Simulation summary

Task: estimate the PBEsol on HSE06 geometries result for a Ni substitutional on Ti (Ni$_{\mathrm{Ti}}$) in anatase TiO$_2$ (No. 141) (charge -1, spin 1/2, about D2d symmetry, nucleus: Ti with 6 O at 1.85 to 1.99 Å, 3.75 Å from the atom with the most spin, mean of 4 alike) (remark: not checked against measurements).
Answer: quadrupole coupling eQVzz/h of ⁴⁷Ti -13.2 MHz